compound, observed, functional, remark, result
Pm-3n W(100) on P21 HfZrO4(001) [ferroelectric hafnia (100)], -, r2SCAN+rVV10 with HSE06 band edges, this method failed a lab check: a barrier's change between two metals on one substrate, Schottky barrier to the conduction band 1.32 eV; Schottky barrier to the valence band 4.40 eV
Pm-3m YPd3(110) on Pnma LaLuO3(100), -, r2SCAN+rVV10 with HSE06 band edges, this method failed a lab check: a barrier's change between two metals on one substrate, Schottky barrier to the conduction band 3.19 eV; Schottky barrier to the valence band 3.37 eV
Fe on GaN(0001), "Fe on GaN: Schottky barrier for electrons = 0.85 eV (n-type, chemically cleaned, air-exposed, I-V)", r2SCAN with HSE06 band edges, this method failed its lab check, Schottky barrier to the conduction band 0.95 eV; Schottky barrier to the valence band 2.20 eV
Ho(10-11)/P(010), -, r2SCAN+rVV10 with HSE06 band edges, this method failed a lab check: a barrier's change between two metals on one substrate; 4f levels left out, Schottky barrier to the conduction band 0.29 eV; Schottky barrier to the valence band 0.11 eV
SrTl(111)/Ge2As2Te5(0001), -, r2SCAN+rVV10 with HSE06 band edges, this method failed a lab check: a barrier's change between two metals on one substrate, Schottky barrier to the conduction band 0.09 eV; Schottky barrier to the valence band 0.36 eV
I4/mmm La2BiO2(103) on P-4m2 AlInP2(100) [zincblende (110)], -, r2SCAN+rVV10 with HSE06 band edges, this method failed a lab check: a barrier's change between two metals on one substrate, Schottky barrier to the conduction band 1.25 eV; Schottky barrier to the valence band 0.93 eV
LaGe in contact with BAs(001), -, r2SCAN with HSE06 band edges, this method failed its lab check, Schottky barrier to the conduction band 1.08 eV; Schottky barrier to the valence band 0.68 eV
PdCoO2 in contact with β-Ga2O3(001), "PdCoO2 on Ga2O3 (β): Schottky barrier for electrons = 1.8 eV (approximate, Schottky diode)", r2SCAN with HSE06 band edges, this method failed its lab check, Schottky barrier to the conduction band 1.47 eV; Schottky barrier to the valence band 2.71 eV
NbSi2(10-11)/BeSiN2(010), -, r2SCAN+rVV10 with HSE06 band edges, this method failed a lab check: a barrier's change between two metals on one substrate, Schottky barrier to the conduction band 3.30 eV; Schottky barrier to the valence band 3.20 eV
Ni2B in contact with ZnO(000-1), -, r2SCAN with HSE06 band edges, this method failed its lab check, Schottky barrier to the conduction band -0.06 eV; Schottky barrier to the valence band 2.56 eV
Fddd TiGe2(111) on Pnma GeSe(100), -, r2SCAN+rVV10 with HSE06 band edges, this method failed a lab check: a barrier's change between two metals on one substrate, Schottky barrier to the conduction band 0.71 eV; Schottky barrier to the valence band 0.62 eV
TiPt8 in contact with ZnO(0001), -, r2SCAN with HSE06 band edges, this method failed its lab check, Schottky barrier to the conduction band -0.19 eV; Schottky barrier to the valence band 2.68 eV
FeCo(110)/MoO3(100), -, r2SCAN+rVV10 with HSE06 band edges, this method failed a lab check: a barrier's change between two metals on one substrate, Schottky barrier to the conduction band 0.23 eV; Schottky barrier to the valence band 2.98 eV
CaZrO3(001) (orthorhombic perovskite structure) covered by Sb(0001), -, r2SCAN+rVV10 with HSE06 band edges, -, Schottky barrier to the conduction band 2.81 eV
Im-3m Fe(100) on Amm2 BaTiO3(100), -, r2SCAN+rVV10 with HSE06 band edges, this method failed a lab check: a barrier's change between two metals on one substrate, Schottky barrier to the conduction band 0.98 eV; Schottky barrier to the valence band 2.54 eV
InAlAs2–La0.6Hf0.4O1.7 interface, -, r2SCAN with hybrid band edges, a learned potential made the glass; this method failed its lab check, conduction band discontinuity (La0.6Hf0.4O1.7 relative to InAlAs2) 2.003 eV; valence band discontinuity (barrier for holes) 2.304 eV